Computed values

Within r2SCAN+rVV10, a surface Ta atom (bonded to 3 N, and to C of the adsorbate; level with the adsorbate-free surface's top heavy atom) beside reacted HCOOH (split into CH2O (on Ta) and O (on Ta)) on bare θ-TaN(0001), ending in Ta (coverage 1.12 per nm²) (remark: the surface is metastable, as it has a lower form; other products may be lower) is found to have a shortest bond length Ta-N of 2.23 Å, a longest bond length Ta-N of 2.26 Å and a bond length Ta-C (to the adsorbate) of 2.18 Å.